Calculated properties

| formula | space group | case | method | remark | result |
|---|---|---|---|---|---|
| monoclinic C4H8N2O3 | P2_1, #4 | under an applied pressure of 3 GPa | r²SCAN+D3(BJ) | doubtful | hole mass (harmonic mean over directions) 2.081 m_e |
| MnRuBr6 | C2/m | -2.4% biaxial strain in the (010) plane | LDA | - | density of states within about 0.2 eV of the Fermi level 0.855 states/eV per atom; spin polarisation near the Fermi level -7.48 %; largest spin moment on one atom 4.019 μB |